Calculated properties

| Crystal | Symmetry | Functional | Result |
|---|---|---|---|
| YRh3 | P63/mmc | DFT (r2SCAN) | n(Y 4d) per atom summed over filled states 1.9; centroid of the occupied Y 4d PDOS (E_F = 0) -2.45 eV; n(Rh 4d) per atom summed over filled states 8.2; centroid of the occupied Rh 4d PDOS (E_F = 0) -2.60 eV |
| Tl2PbCr2O8 | R-3m | DFT (r2SCAN) | n(Pb 6p) per atom summed over filled states 0.7; centroid of the occupied Pb 6p PDOS (E_VBM = 0) -3.51 eV; n(Cr 3d) per atom summed over filled states 3.9; centroid of the occupied Cr 3d PDOS (E_VBM = 0) -3.91 eV; n(O 2p) per atom summed over filled states 4.7; centroid of the occupied O 2p PDOS (E_VBM = 0) -2.42 eV |